Computed values

Q: What does MACE-MPA-0 (machine-learned potential) give for Ta2SnGeO8 in I-4, tetragonal (remark: doubtful: the cell and its end members may not have kept one structure)?
A: The alloy formation enthalpy from the I-42m parent compounds Sn3GeO8 and Ta3GeO8 is -60.11 meV atom⁻¹.